Ca3BiP [C2/m, monoclinic]; r2SCAN+rVV10; calculated Eg^dir (with SOC): 1.26 eV